compound; system; method; remark; result
the reaction SiCl2* → SiCl* + Cl* on Si/Ti-terminated Ti5Si3(0001); -; optB88-vdW//rev-vdW-DF2; "the same calculation in rev-vdW-DF2 missed its lab check; the program warned about an electronic state; the barrier may be too low, as DFT didn't follow the whole path; the saddle is mainly another motion than the bond's breaking"; "forward activation barrier from the adsorbed reactant 0.59 eV; apparent activation barrier, referenced to the gas-phase reactant -2.94 eV"
rutile modification of TiO2; (111) film strained to take up 25% of its lattice mismatch with SnO2, single-domain C2/c phase, ideal rutile frame with a ≤ b, at 0 K and constant strain; LDA; "the same calculation in r2SCAN+rVV10 missed its lab check; its symmetry isn't settled; undoped rutile TiO2 comes out much too soft"; "smallest principal static dielectric constant εs,min 258; intermediate principal static dielectric constant 304; largest principal static dielectric constant 1340"
clean (110) surface of RuAl; N atom (bonded to 2 C and Hf) of intact adsorbed HfCp(NMe2)3, 1.00 nm⁻² coverage; RPBE ΔSCF on r2SCAN+rVV10 geometries; "not checked against measurements; partly dissociated, with a bond stretched by over 18%; at best metastable, as a reacted form is lower; the hole is probably overscreened in this small cell; a charge-transfer final state, so the main line may lie higher"; N 1s core-level shift relative to N bonded to 2 C and Hf in gas-phase HfCp(NMe2)3, with the work function of the adsorbate-free surface added -0.19 eV
H2 adsorbate on Ni(111); -; rev-vdW-DF2; this method missed its lab check; ΔE_ads (negative for stable adsorption) -0.26 eV
a-HfO2; reaction Hf-O + HF → Hf-F + H-O of one molecule with one Hf-O bond, for a single typical 2.17 Å bond, target Hf 7-fold coordinated by O, leaving O 4-fold by Hf at 101°, 106° and 130° to the bond; r2SCAN+rVV10; "this method missed its lab check on reaction energies; a learned potential made the glass; other bonds change too; the search is unsure in glasses with a metal; the molecule splits at another bond first; the attacked bond doesn't fully break"; "Gibbs free energy of reaction at 25 °C with each gas at 1 bar 0.50 eV; Gibbs free energy of reaction at 400 °C with each gas at 1 bar 1.09 eV; Gibbs free energy of reaction at 900 °C with each gas at 1 bar 1.86 eV"
gaseous RhCp(C2H4)(CO); name: carbonyl(cyclopentadienyl)(ethylene)rhodium; binary-encounter-Bethe (BEB) theory on Hartree-Fock orbitals with an ωB97M-V threshold; "not checked against measurements; Hartree-Fock's electronic state may differ from DFT's"; "⟨σ_ion v⟩ for Maxwellian electrons at kT_e = 2 eV 9.5e-16 m³/s; ⟨σ_ion v⟩ for Maxwellian electrons at kT_e = 3 eV 5.9e-15 m³/s; ⟨σ_ion v⟩ for Maxwellian electrons at kT_e = 5 eV 3.3e-14 m³/s; ⟨σ_ion v⟩ for Maxwellian electrons at kT_e = 10 eV 1.6e-13 m³/s"
amorphous Al2O3 surface with an OH density of 7.2 nm⁻²; "reaction Mo(cht)(CO)3 → Mo(cht)(CO)2* + CO (Mo(cht)(CO)3 = tricarbonyl(cycloheptatriene)molybdenum) at a full inhibitor layer of aniline (bound by aniline + OH* → C6H6N* + H2O; 4.5 per nm²), less one molecule per cell,, 1.11 nm² supercell"; r2SCAN+rVV10; "not checked against measurements; from a constrained structure, not a true saddle; one patch of a glass that a learned potential made; the slab has a lower form"; "transition-state energy referenced to the reactants at infinite separation 3.95 eV; barrier height measured from the adsorbed state 4.67 eV; inhibitor-induced shift in transition-state energy (inhibited minus uninhibited surface, each at its best site) 3.75 eV"
interstitial O near the interface of amorphous HfO2 on amorphous In3GaZn2O8; 0.9 Å into the amorphous HfO2 from interface 1, bonded to 2 Hf + 1 O at charge +1, bonded to 1 Hf + 1 In + 1 Zn at charge -2; HSE06; one site in one model; "total spin magnetization in charge state 0 0.00 μB; closest-neighbor bond length of the O atom, to another O, charge state 0 1.448 angstrom; IAO atomic charge of O for the defect in charge state 0 -0.45 e"